Simulation summary

Task: estimate the r2SCAN+rVV10 result for one triplet O2 molecule in Si<sub>52</sub>N<sub>56</sub>H<sub>16</sub> supercell representing Si-rich amorphous SiN:H with 13 at% H (min.-energy site, 1 cell, d(center–nearest atom) = 2.46 Å in pristine glass, min. contact d(O···H) = 2.47 Å) (remark: not checked against measurements; the glass is a bond-switching model; the search can miss sites where the gas takes an electron or reacts).
Answer: solution energy (from the free gas, negative if bound) -0.19 eV and zero-point correction to the solution energy 0.03 eV

Q: What does RPBE on r2SCAN geometries give for Sb on N's site in ZrN (Fm-3m) (rich limits set by the pure elements or spontaneous vacancies, ignoring other compounds) (remark: not checked against measurements)?
A: The solution energy (Zr-rich, Sb from bulk Sb) is 5.98 eV and the solution energy (N-rich, Sb from bulk Sb) is 7.95 eV.

Task: estimate the DFT (r2SCAN) result for the V_Ti–B complex in hexagonal pentatitanium trisilicide (P6<sub>3</sub>/mcm) (the lowest of the inequivalent Ti sites, B next to 1 Si and 8 Ti, one Si atom moved from its own site to a site of Ti, including the vacancy's formation, B taken from α-rhombohedral B, removed Ti referred to the pure element) (remark: not checked against measurements; a site further from the vacancy may bind it more).
Answer: solution energy (without zero-point energy) 2.89 eV

Task: estimate the RPBE on rescaled r2SCAN geometries result for the V_Si–S complex in orthorhombic rhodium silicide (Pnma) (S coordinated by 6 Rh and 2 Si, vacancy formation energy included, S referenced to S<sub>2</sub> gas and removed Si to elemental Si) (remark: not checked against measurements).
Answer: solution energy (without zero-point energy) 1.07 eV and solution energy (with zero-point energy from r2SCAN) 1.10 eV

Q: What does optB86b-vdW on r2SCAN geometries give for the point defect Cd<sub>Al</sub> in hexagonal titanium aluminum carbide (Ti<sub>2</sub>AlC) (P6<sub>3</sub>/mmc) (remark: not checked against measurements)?
A: The solution energy (against bulk Cd and bulk Al) is 0.88 eV.

Task: estimate the DD-PBE0 on r2SCAN geometries result for Mo interstitial in a-TeO<sub>2</sub> (q = +3, midgap Fermi level, mean over the most stable site in each supercell) (remark: not checked against measurements; a learned potential made the glass).
Answer: solution energy (against a free Mo atom) -6.70 eV

Q: What does r2SCAN+rVV10 on r2SCAN geometries give for an extra Mg atom in borosilicate glass with four B to 15 Si (charge 0, mean over cells' lowest sites) (remark: not checked against measurements; the glass is a bond-switching model)?
A: The solution energy (against bulk Mg) is 0.73 eV and the solution energy (against a free Mg atom) is -1.08 eV.

Task: estimate the DD-PBE0 on r2SCAN geometries result for amorphous SiOₓ (x = 1.5) containing one interstitial Ge atom (charge state 0, averaged over the lowest-energy site in each cell) (remark: not checked against measurements; the glass is a bond-switching model).
Answer: solution energy (against a free Ge atom) -1.52 eV

Q: What does PBEsol on r2SCAN geometries give for the point defect Cr<sub>Si</sub> in hexagonal titanium silicocarbide (P6<sub>3</sub>/mmc) (remark: not checked against measurements)?
A: The solution energy (against bulk Cr and bulk Si) is 2.47 eV.

Q: What does PBEsol on rescaled r2SCAN geometries give for the V_C–B complex in trigonal tantalum hemicarbide (P-3m1) (B uptake from B<sub>2</sub>H<sub>6</sub> with H<sub>2</sub> evolution, at a site bordered by 6 Ta, counting the cost of creating the vacancy by moving one C to its elemental phase) (remark: not checked against measurements)?
A: The solution energy (without zero-point energy) is 0.77 eV and the solution energy (with zero-point energy from r2SCAN) is 0.47 eV.

Task: estimate the HSE06 on r2SCAN geometries result for an isolated Ga atom dissolved interstitially in an amorphous Si-rich SiN:H dielectric (H atomic fraction 13%) (q = +3, midgap Fermi level, mean over the most stable site in each supercell) (remark: not checked against measurements; the glass is a bond-switching model).
Answer: solution energy (against a free Ga atom) 2.27 eV

Q: What does RPBE on r2SCAN geometries give for the point defect Pd<sub>i</sub> in tetragonal titanium aluminum nitride (TiAlN<sub>2</sub>) (I4<sub>1</sub>/amd) (alloy with an ordered atomic arrangement) (remark: not checked against measurements)?
A: The solution energy (against bulk Pd) is 8.40 eV.

Task: estimate the PBEsol on r2SCAN geometries result for Sc on Mo's site in Mo2N (I41/amd) (remark: not checked against measurements; the host's order may not be its lowest; the perfect host can distort, which makes this less sure; may not be converged with the cell's size).
Answer: solution energy (against bulk Sc and bulk Mo) -2.28 eV

Task: estimate the RPBE on r2SCAN geometries result for the point defect Zr<sub>Al</sub> in cubic purple gold (Fm-3m) (remark: not checked against measurements).
Answer: solution energy (against bulk Zr and bulk Al) 0.61 eV

Task: estimate the RPBE on r2SCAN geometries result for Zr on Si's site in NbSi2 (P6222) (rich limits set by the pure elements or spontaneous vacancies, ignoring other compounds) (remark: not checked against measurements).
Answer: solution energy (Nb-rich, Zr from bulk Zr) 1.03 eV and solution energy (Si-rich, Zr from bulk Zr) 1.81 eV

Q: What does optB86b-vdW on r2SCAN geometries give for Pt on Al's site in Ta2AlC (P63/mmc) (remark: not checked against measurements)?
A: The solution energy (against bulk Pt and bulk Al) is -0.26 eV.

Q: What does PBEsol on r2SCAN geometries give for Cu on Si's site in Ni3Si (Pm-3m) (remark: not checked against measurements)?
A: The solution energy (against bulk Cu and bulk Si) is 2.55 eV.

Task: estimate the optB86b-vdW on r2SCAN geometries result for the point defect Ni<sub>Ti</sub> in tetragonal Ti<sub>2</sub>CN (I4<sub>1</sub>/amd) (alloy with an ordered atomic arrangement) (remark: not checked against measurements).
Answer: solution energy (against bulk Ni and bulk Ti) 5.05 eV

Q: What does PBEsol on r2SCAN geometries give for the point defect Os<sub>Si</sub> in tetragonal molybdenum disilicide (I4/mmm) (remark: not checked against measurements; may not be converged with the cell's size)?
A: The solution energy (against bulk Os and bulk Si) is 4.19 eV.

Q: What does PBEsol on r2SCAN geometries give for the point defect In<sub>Al</sub> in tetragonal niobium trialuminide (I4/mmm) (most stable of the symmetry-inequivalent sites) (remark: not checked against measurements)?
A: The solution energy (against bulk In and bulk Al) is 0.86 eV.

Task: estimate the r2SCAN+rVV10 on r2SCAN geometries result for an extra Rh atom in amorphous GeSe (charge -1, Fermi level at mid-gap, mean over cells' lowest sites) (remark: not checked against measurements; a learned potential made the glass; charge or spin leaves the guest in some cells).
Answer: solution energy (against bulk Rh) -0.85 eV and solution energy (against a free Rh atom) -6.64 eV

Task: estimate the DFT (r2SCAN) result for Ag dissolved interstitially in a-SiCN:H with 21% H (charge state 0, averaged over the lowest-energy site in each cell) (remark: not checked against measurements; the glass is a bond-switching model; charge or spin leaves the guest in some cells; the guest binds to a flaw of the glass in some cells; the glass settled further in some cells).
Answer: solution energy (against bulk Ag) 1.41 eV and solution energy (against a free Ag atom) -1.46 eV

Q: What does DD-PBE0 on r2SCAN geometries give for Ir interstitial in a-La<sub>2</sub>Hf<sub>2</sub>O<sub>7</sub> (charge state 0, averaged over the lowest-energy site in each cell) (remark: not checked against measurements; a learned potential made the glass)?
A: The solution energy (against a free Ir atom) is -3.32 eV.

Q: What does r2SCAN on r2SCAN+rVV10 geometries give for one N2 molecule in amorphous LaAlO3 (at one cell's lowest site, centred 2.39 Å from the nearest atom of the undisturbed glass, closest contact N to Al 2.25 Å) (remark: not checked against measurements; a learned potential made the glass; bonds of the glass change)?
A: The solution energy (from the free gas, negative if bound) is 0.95 eV.

Task: estimate the DFT (r2SCAN) result for B trapped at a vacancy in Hf (P63/mmc) (B next to 6 Hf, including the vacancy's formation, B taken from B2H6 with release of H2) (remark: not checked against measurements; a site further from the vacancy may bind it more).
Answer: solution energy (without zero-point energy) 2.05 eV and solution energy (with zero-point energy) 1.72 eV

Task: estimate the RPBE on r2SCAN geometries result for Be on C's site in WC (P-6m2) (rich limits set by the pure elements or spontaneous vacancies, ignoring other compounds) (remark: not checked against measurements).
Answer: solution energy (W-rich, Be from bulk Be) 3.10 eV and solution energy (C-rich, Be from bulk Be) 3.50 eV

Task: estimate the RPBE on r2SCAN geometries result for the point defect Y<sub>Ni</sub> in orthorhombic dinickel silicide (Pnma) (most stable of the symmetry-inequivalent sites) (remark: not checked against measurements).
Answer: solution energy (against bulk Y and bulk Ni) 1.72 eV

Task: estimate the PBEsol on r2SCAN geometries result for H-free amorphous silicon oxycarbide (9% C) with one extra Ir atom (q = -1, midgap Fermi level, mean over the most stable site in each supercell) (remark: not checked against measurements; the glass is a bond-switching model; the glass settled further in some cells; this method may prefer other sites).
Answer: solution energy (against bulk Ir) 3.98 eV and solution energy (against a free Ir atom) -4.39 eV

Task: estimate the r2SCAN+rVV10 on r2SCAN geometries result for Mn interstitial in a-Al<sub>2</sub>O<sub>3</sub> (q = +1, midgap Fermi level, mean over the most stable site in each supercell) (remark: not checked against measurements; a learned potential made the glass; charge or spin leaves the guest in some cells).
Answer: solution energy (against bulk Mn) 0.98 eV and solution energy (against a free Mn atom) -2.48 eV

Task: estimate the PBEsol on r2SCAN geometries result for the point defect Nb<sub>Al</sub> in tetragonal copper dialuminide (I4/mcm) (chemical potentials bounded by the elemental phases or spontaneous vacancy formation, competing compounds not considered) (remark: not checked against measurements).
Answer: solution energy (Cu-rich, Nb from bulk Nb) 0.06 eV and solution energy (Al-rich, Nb from bulk Nb) 0.32 eV

Q: What does DD-PBE0 on r2SCAN geometries give for an extra Ag atom in organosilicate glass (SiCOH) with one methyl group to three Si (charge 0, mean over cells' lowest sites) (remark: not checked against measurements; the glass is a bond-switching model)?
A: The solution energy (against a free Ag atom) is 0.14 eV.

Q: What does DFT (r2SCAN) give for interstitial F in Zr (P63/mmc) (most stable site, F next to 6 Zr, F taken from HF with release of H2) (remark: not checked against measurements)?
A: The solution energy (without zero-point energy) is -1.42 eV and the solution energy (with zero-point energy) is -1.48 eV.